Q: What does HSE06 give for substitutional P on the Si site with added H near the Si3N4/Si(001) interface (9.3 Å on the silicon side of interface no. 1) (remark: one site in one model; shallow levels aren't counted; the passivant doesn't stay bonded at the defect; its depth differs with its charge)?
A: The most stable defect charge state with the Fermi energy at the top of the silicon valence band is 2 e and the equilibrium charge state at E_F = E_C in Si is 0.00 e.